Q: What does PBEsol (partly with r2SCAN force constants) + T-matrix give for interstitial iron (Feᵢ) in diamond (C) (neutral defect with 2 unpaired electrons) (remark: not checked against measurements; leaves out scattering by the defect's spin or reorientation; from a small supercell, whose images affect the defect strongly)?
A: The lowest phonon resonance frequency (sharp or broad resonance) in the scattering phase shifts is 7.2 THz.

Task: estimate the r2SCAN + T-matrix result for interstitial fluorine (Fᵢ) in cubic AlP (defect charge of -1) (remark: not checked against measurements; the defect's scattering is probably a little low; a charged defect's resonance can depend on the cell's size; rough, as an atom is too loosely held to be harmonic).
Answer: lowest phonon resonance frequency (sharp or broad resonance) in the scattering phase shifts 1.8 THz

Q: What does PBEsol (partly with r2SCAN force constants) + T-matrix give for gallium-site iridium (Ir_Ga) in zinc-blende GaAs (space group F4̄3m) (net charge: +1, unpaired electrons: 1) (remark: not checked against measurements; the defect's scattering is probably a little low; a charged defect's resonance can depend on the cell's size; leaves out scattering by the defect's spin or reorientation; rough, as its electronic state depends on the k-points)?
A: The lowest phonon resonance frequency (sharp or broad resonance) in the scattering phase shifts is 1.3 THz.

Task: estimate the PBEsol (partly with r2SCAN force constants) + T-matrix result for hafnium-site silicon (Si_Hf) in baddeleyite-type HfO₂ (uncharged defect, silicon relaxed away from the ideal site) (remark: not checked against measurements; the host's anharmonic force constants fit less well than usual; rough, as an atom is too loosely held to be harmonic).
Answer: lowest phonon resonance frequency (sharp or broad resonance) in the scattering phase shifts 0.82 THz